Simulation summary

Formula & Space group & System & Functional & Remark & Result \\
\hline
tetragonal BaSrMo$_{2}$O$_{6}$ & P4/mmm, No. 123 & - & PBEsol & - & density of states within about 0.4 eV of the Fermi level 0.372 states/eV per atom \\
rhombohedral BaSrZnMoO$_{6}$ & R-3m, No. 166 & 2/2 superlattice & LDA & - & density 6.476 g/cm³; mean distance to the nearest neighbour 2.092 Å; lattice constant a 5.595 Å; lattice constant c 27.37 Å; mean distance from Sr to its 12 nearest neighbours 2.785 Å; mean distance from Ba to its 12 nearest neighbours 2.809 Å \\
GeGaSbTe$_{4}$ & - & 2D slab, bilayer, parallel stacking, Te over Sb & rVV10 & doubtful & work function 5.04 eV \\
orthorhombic ordered PtGe$_{0.5}$Si$_{0.5}$ & Pmn2$_{1}$, No. 31 & - & PBEsol & - & density of states within about 0.4 eV of the Fermi level 0.269 states/eV per atom \\
MoSTe & - & 2D slab, parallel-stacked bilayer with S in the hollow position & r²SCAN & doubtful & electron affinity 3.30 eV \\
hexagonal NbMoSe$_{2}$S$_{2}$ & P-6m2, No. 187 & 2/2 superlattice & LDA & - & volume 18.9 Å³/atom \\
cubic Laves phase HfZn$_{2}$ & - & - & vdW-DF2 & doubtful & density of states within about 0.4 eV of the Fermi level 0.927 states/eV per atom \\
tetragonal GaBIn$_{2}$P$_{4}$ & P-4m2, No. 115 & 1/1 superlattice & PBE & - & volume 20.8 Å³/atom \\
AlGaPAs & P-4m2 & 2 + 2 superlattice & HSE06@PBE & - & computed band gap 1.84 eV \\
antiperovskite ZnCCo$_{3}$ & - & - & PBEsol & - & volume 10.0 Å³/atom \\
cubic Y$_{3}$GaC & Pm-3m, No. 221 & - & optB88-vdW & - & formation energy -0.57 eV/atom \\
monoclinic Ga$_{4}$SbPAs$_{2}$ & Pm, No. 6 & 1/1 superlattice & PBEsol & - & volume 23.4 Å³/atom \\
hexagonal HfTaN$_{2}$ & P-6m2, No. 187 & - & PET-MAD-S 1.6 (machine-learned potential) & - & formation energy -1.62 eV/atom \\
LaLuGeI$_{2}$ & - & 2D slab, bilayer, one layer rotated by 180°, I directly above Lu & PBE+D3(BJ) & - & lattice constant a 4.274 Å; mean distance to the nearest neighbour 3.025 Å; height between the outermost atoms 17.79 Å; spacing of the two layers' centres 10.56 Å \\
orthorhombic Ta$_{3}$Nb$_{3}$As$_{2}$P$_{4}$ & Pmm2, No. 25 & 2/2 superlattice & SevenNet-0 (machine-learned potential) & - & shear modulus (Hill average) 61.13 GPa; Young's modulus (Hill average) 163.8 GPa; Poisson's ratio (Hill average) 0.340; longitudinal speed of sound in a polycrystal 5.277 km/s; transverse speed of sound in a polycrystal 2.599 km/s; elastic Debye temperature 339.6 K \\
rhombohedral HgZnTeSe & R3m, No. 160 & - & PBE+D3(BJ) & - & volume 28.6 Å³/atom \\
orthorhombic TiPtSi$_{2}$ & Pmn2$_{1}$, No. 31 & - & PBEsol & - & density of states within about 0.4 eV of the Fermi level 0.404 states/eV per atom \\
trigonal NbTiN$_{2}$ & P-3m1, No. 164 & - & PBEsol & - & formation energy -1.63 eV/atom \\
WSe2 & - & sheet, two layers, parallel, Se over Se & r2SCAN+rVV10 & - & ionization potential 5.29 eV \\
CdBr2 & - & sheet, two layers, parallel, Br over Cd & LDA & - & computed smallest direct gap 2.976 eV \\
MoWS3Se & P3m1 & 1 + 1 superlattice & GFN1-xTB (tight binding) & doubtful: it relaxed to a cell whose proportions differ from the given one's by over 8% & volume 17.7 Å³/atom \\
monoclinic ZrBr$_{2}$Cl$_{2}$ & P2, No. 3 & 2/2 superlattice & LDA & doubtful & electron effective mass 2.34 m_e \\
WSeTe & - & 2D slab, bilayer, one layer rotated by 180°, Te directly above Se & HSE06@PBE & doubtful & electron affinity 4.14 eV \\
rhombohedral FeCoPdNi & R3m, No. 160 & - & PBE & - & density of states within about 0.4 eV of the Fermi level 1.218 states/eV per atom; spin polarisation near the Fermi level -66.40 %; largest spin moment on one atom 2.764 μB \\
orthorhombic ordered PdGe$_{0.5}$Si$_{0.5}$ & Pmc2$_{1}$, No. 26 & - & WC & - & volume 15.4 Å³/atom \\
PtSSe & - & sheet, two layers, turned 180°, Se over Se & LDA & doubtful & electron affinity 5.43 eV \\
monoclinic Cd$_{4}$Zn$_{2}$Se$_{3}$S$_{3}$ & Pm, No. 6 & 1/1 superlattice & rSCAN & - & computed band gap 1.35 eV \\
tetragonal Ti$_{2}$PdZn & P4/mmm, No. 123 & - & MACE-MPA-0 (machine-learned potential) & - & volume 15.7 Å³/atom \\
orthorhombic CdMgZn$_{2}$Se$_{2}$S$_{2}$ & Cmm2, No. 35 & 1/1 superlattice & vdW-DF & - & electron effective mass 0.15 m_e \\
hexagonal PbSiC$_{2}$ & P6$_{3}$mc, No. 186 & - & r²SCAN & - & computed band gap 0.57 eV \\
Hf2TiCrN4 & P-3m1 & 1 + 1 superlattice & PBE & - & volume 10.9 Å³/atom \\
orthorhombic SnPbGeSi & Pmm2, No. 25 & 3/3 superlattice & PBE & doubtful: the k-mesh, or the interpolation on it, may be too coarse & density of states within about 0.4 eV of the Fermi level 0.094 states/eV per atom \\